DFT results

Sc₃MgGa₂ (P4/mmm), constrained to the Sc₃ZnGa₂ lattice | optB88-vdW | calculated band gap Eg: 0.0 eV